First-principles data

At the HSE06 level, MoP (space group Fm-3m) (remark: doubtful: it includes the strain energy of another functional's geometry) shows an energy relative to the WC type structure of 828.2 meV/atom.